According to RPBE, the Σ3 (112)[1-10] symmetric tilt grain boundary in fluorite CoSi2 (remark: not checked against measurements; may include another fault beside the boundary; a lower structure may exist) has a work of separation of the interface of 2.79 J/m2.

According to r2SCAN meta-GGA, the Σ5 (430)/(100)[001] asymmetric tilt grain boundary in bcc Ta (remark: not checked against measurements) has a work of separation of the interface of 3.88 J/m2.

At the r2SCAN meta-GGA level, the MnP-type NiSi(010)/7 C atoms per nm²/MnP-type NiSi(010) junction (written bottom/top, parallel close-packed rows) (remark: this method missed its lab check; an idealized interface; a lower structure may exist) shows a minimum work of separation of 2.44 J/m2.

According to r2SCAN meta-GGA, the Σ99 (7 7 10)[1-10] symmetric tilt grain boundary in bcc Mo (remark: not checked against measurements) has a work of separation of the interface of 4.55 J/m2.